Computed values

gamma-Si₃N₄ [No. 227] by GFN1-xTB (tight binding) -> energy difference ΔE with respect to the P63/m phase 68.28 meV/atom